Simulation summary

α-quartz SiO2 (P3221), As on Si's site next to P on Si's site, charge +1, spin 1/2, about C1 symmetry, nucleus: O with 1 Si at 1.65 Å and 1 As at 1.78 Å, 1.78 Å from the atom with the most spin | r²SCAN on HSE06 geometries (remark: this charge is never the stable one; in a test radical the isotropic part was over 25% off the all-electron value) | ¹⁷O Fermi contact term: -73.6 MHz | ¹⁷O dipolar hyperfine coupling T (A∥ = a_iso + 2T): -43.0 MHz